Formula; Space group; System; Theory; Remark; Highest-frequency Γ mode without LO–TO splitting [cm-1]
CsCl-type RhIn; Pm-3m; -0.8% biaxial strain in the (110) plane; r2SCAN meta-GGA; without LO-TO splitting; 187
trigonal Mo3S4Se2; P3m1; -; r²SCAN+rVV10; without LO-TO splitting; 402
orthorhombic LaLu3O4F4; Imm2; -; DFT (PBEsol); without LO-TO splitting; 560
MgZn3Se4; Pm; -; r2SCAN meta-GGA; without LO-TO splitting; 303
CsBrF2; Pnnm; at 4 GPa; r²SCAN+D4; without LO-TO splitting; 452
Pb2CaSbBr2Cl; P4/mmm; -; PET-OMAD-S (machine-learned potential); without LO-TO splitting; 199
monoclinic NaTlCdSe2; C2/m; on the lattice of NaTlCdTe2; DFT (PBEsol); without LO-TO splitting; 156
trigonal sodium hexachlorotitanate; P-3m1; -; DFT (PBEsol); without LO-TO splitting; 350
trigonal KScS2; P-3m1; -; PET-MAD-S 1.6+D3(BJ) (machine-learned potential); without LO-TO splitting; 349
B3AlAsSb3; P3m1; -; HSE06 hybrid DFT; without LO-TO splitting; 643
rhombohedral Ba2PdSe; R-3m; -; PET-OMat-S (machine-learned potential); without LO-TO splitting; 115
Y2B2O4SeS; Cm; -; DFT (PBEsol); without LO-TO splitting; 1481